Simulation summary

| formula | theory | remark | binding energy (positive if they attract) (between neutral defects) [eV] |
|---|---|---|---|
| gallium substituted on the Sn sublattice and paired with a neighbouring S vacancy in free-standing 1T-SnS2 monolayer | r2SCAN+rVV10 | not checked against measurements | 1.76 |
| Bi on B's site beside a vacancy of N in free-standing monolayer h-BN | r2SCAN+rVV10 | depends on the cell's size; not checked against measurements | 3.69 |